DFT results

Task: estimate the rev-vdW-DF2 result for OH on Mo(321) precovered with 1.2 ethylbenzene molecules per nm² (1.67 nm² cell, PhEt: ethylbenzene).
Answer: minimum adsorbate–surface O–Mo distance 2.12 angstrom and oxygen–hydrogen bond length in the adsorbate 0.97 angstrom